First-principles data

With DFT-PBEsol, we obtain for GdSeO3Cl (Pnma, #62) a cell parameter a of 7.224 Å, a cell length b of 7.018 Å and a c of 8.861 Å.
With DFT-r2SCAN, we obtain for a Sb_As center (site 3 of 5) in Ga2In4PAs5 (Pmm2, #25) (1/10 substitution) a cell parameter a of 4.204 Å, a cell length b of 4.212 Å, a c of 17.98 Å, an average nearest-neighbor distance at the 4-coordinate dopant site of 2.757 Å and a change in cell volume per atom of 1.905 %.
With DFT-r2SCAN, we obtain for Co substituting for Zn (site 2 of 3) in Y2AgZn4Al3 (C222) (1 in 12) a cell parameter a of 5.837 Å, a cell length b of 5.849 Å, a c of 10.76 Å, an average nearest-neighbor distance at the 4-coordinate dopant site of 2.369 Å and a change in cell volume per atom of -1.110 %.
Calculations on As substituting for Ru (site 2 of 2) in 9R-BaRuO3 (R-3m) (1 in 6) with DFT-r2SCAN yield a cell parameter a of 5.732 Å, a c of 21.65 Å, an average nearest-neighbor distance at the 6-coordinate dopant site of 1.858 Å and a change in cell volume per atom of -0.240 %.
With DFT-r2SCAN, we obtain for LiAg2PO4 (I-4, #82) a cell parameter a of 4.892 Å, a c of 8.159 Å, a D_calc of 5.404 g/cm3, an average distance from each atom to its closest neighbor of 1.802 Å and an avg. distance from Ag to its 4 NNs of 2.385 Å.
Calculations on an In_Sn center in stannite SnHgCu2Se4 (I-42m, #121) (1/5 substitution) with DFT-r2SCAN yield a cell parameter a of 5.853 Å, a c of 11.51 Å, an average nearest-neighbor distance at the 4-coordinate dopant site of 2.606 Å and a change in cell volume per atom of -0.173 %.
Calculations on IrTi2Si2 (P4/mbm, #127) with DFT-r2SCAN yield a cell parameter a of 6.103 Å, a c of 3.914 Å, a D_calc of 7.841 g/cm3, an average distance from each atom to its closest neighbor of 2.461 Å and a minimum atomic pair distance r_min of 2.363 Å.
With DFT-PBEsol, we obtain for TiCr2Mn (F-43m) a cell parameter a of 5.740 Å.